Computed values

crystal & case & theory & remark & segregation energy from its most stable form, which pushes one Ni off its site into an interstice, in bulk NiSi (negative if bound) (most stable site) [eV] \\
\hline
(111) twin boundary in MnP-type NiSi with interstitial O & 1 solute atom per 1.14 nm² & r2SCAN meta-GGA & not checked against measurements & -1.97 \\